Calculated properties

Within PBE, MnFePtNi [P4mm, tetragonal] is found to have a total magnetic moment per atom of 1.88 μB/atom.

Co3Ag [Pmmn, orthorhombic] was studied in PBEsol, where its total magnetic moment per atom equals 1.32 μB/atom.